Computed values

[PBEsol] CsTlCu₂Br₃Cl (P1), (001) biaxial strain, ε = +2.4% (remark: without LO-TO splitting): top optical phonon = 365 cm-1